First-principles data

Formula & Method & Remark & GB energy [J/m²] & Interface excess volume per area [Å] \\
\hline
Σ29 (730)[001] symmetric tilt grain boundary in fcc Rh & r2SCAN & this method missed its lab check & 1.622 & 0.36 \\